Calculated properties

Formula & Symmetry & Functional & Electrons per atom (filled shells, N 2p) & Band centre from the valence band top (filled shells, N 2p) [eV] & Electrons per atom (filled shells, H 1s) & Band centre from the valence band top (filled shells, H 1s) [eV] & Electrons per atom (filled shells, Yb 5d) & Band centre from the valence band top (filled shells, Yb 5d) [eV] \\
\hline
C18H26N2O20Yb2 & P-1 & r2SCAN+rVV10 & 3.6 & -3.69 & 0.5 & -5.90 & 1.1 & -3.71 \\